Simulation summary

We ran DFT (r2SCAN) on Sc2BiTe (P63/mmc) and found that its root-mean-square band velocity at EF is 3.87 10⁵ m/s, its plasma frequency along the a axis is 3.23 eV, its b-axis plasma energy ħω_p is 3.23 eV and its ωp,c is 2.72 eV.
We ran phonons alone in r²SCAN, at 300 K on B1 ZrC and found that its r2SCAN electron mean free path at 300 K is 20.5 nm.
We ran DFT (r2SCAN) on C40 HfSn2 and found that its shear modulus G is 62 GPa and its Young's modulus is 155 GPa.
When CaMn4O8 (P-1) is calculated with r²SCAN, with a whole hole, the absorption cross-section at the first O K-edge peak with a full core hole is 0.939 Mb, the energy of the first absorption maximum at the oxygen K edge in the full-core-hole (FCH) approximation is 530.0 eV, the first-inflection energy of the oxygen K absorption edge with a full 1s core hole is 529.5 eV and the O K-edge XAS energy at maximum intensity, E_max (FCH) is 530.0 eV.
We ran DFT (r2SCAN) on the (001) surface of RaSrZr2O6 (P4/mmm) and found that its E_surf is 1.08 J m-2.
When Nb5Se8 (C2/m) is calculated with DFT (LDA), the total magnetic moment per atom is 0.00 μB per atom.
We ran DFT (r2SCAN) on Li5MgIn2 (P42/mcm) and found that its density is 3.17 g/cm3, its cohesive energy is 2.09 eV atom⁻¹ and its density of states at the Fermi level is 0.324 per eV per atom.
We ran DFT (r2SCAN) on YNi3 (R-3m) and found that its E_f is -0.35 eV atom⁻¹.
When BaCa2Sb2 (P-3m1) is calculated with HSE06 with spin-orbit coupling, the ΔEg (smallest vertical gap minus band gap, HSE06 with SOC) is 0.49 eV and the HSE06 energy gap without minus with spin-orbit interaction is 0.11 eV.
When Fe3Co4Ga (P4/mmm) is calculated with DFT (r2SCAN), the site magnetic moment (max.) is 3.07 μB, the volume magnetization μ0M is 1.91 T, the abs((N_↑ − N_↓)/(N_↑ + N_↓)) at EF is 80 % and the energetic preference for ferromagnetism over the lowest-lying alternative ordering is 241 meV per magnetic atom.
When the (0001) Dy2Fe14Al3 surface (R-3m) is calculated with DFT (r2SCAN), the E_surf is 1.94 J m-2.
When ReAlGe (P4/nmm) is calculated with DFT (r2SCAN), the total magnetic moment per atom is 0.00 μB per atom.